DFT results

Ca4Cu2Au5 (P2/m) | r²SCAN | intensity reflection coefficient at 450 nm 50 % | intensity reflection coefficient at 550 nm 53 % | intensity reflection coefficient at 633 nm 54 % | intensity reflection coefficient at 650 nm 54 %
C2H4Cl2Pt (P-1) | r2SCAN+rVV10 | cohesive energy with SOC 3.93 eV per atom
MgTa2O6 (Pbcn) | r²SCAN | principal EFG component V_zz at the Mg site -0.47 ×10²¹ V/m² | Mg quadrupolar asymmetry parameter η_Q 0.67 | magnitude of the Mg quadrupole coupling constant 2.25 MHz | highest nuclear quadrupole resonance frequency of magnesium 0.629 MHz | principal EFG component V_zz at the Ta site 15.6 ×10²¹ V/m² | Ta quadrupolar asymmetry parameter η_Q 0.50
ZrTaPt4 (C2/m) | r²SCAN | bare conduction-electron plasma energy E_p 4.60 eV | lowest principal unscreened plasma frequency 4.01 eV | lowest plasmon frequency 12.05 eV | solar-weighted absorptance of an optically thick sample 52 % | luminous transmittance T_lum for a 10 nm thin film 26 % | spectral width of the indefinite-permittivity range 0.00 eV
Rb8O3Br2 (P63mc) | r2SCAN+rVV10 | ⟨V_Bader⟩(Rb) 30.4 Å3 | ⟨V_Bader⟩(O) 22.9 Å3 | ⟨V_Bader⟩(Br) 50.0 Å3
KCrF6 (R-3) | r2SCAN+U | E_hull 0.0 meV/atom | ρ_calc 3.10 g/cm³
Y2HfAg (P4/mmm) | r²SCAN | density of states at the Fermi level with spin-orbit coupling 0.91 per eV per atom
BaCuSn2Se4 (Cmcm) | r2SCAN+rVV10 | optical dielectric constant (real part, 633 nm) 12 | imaginary part of the dielectric function at 633 nm 3.7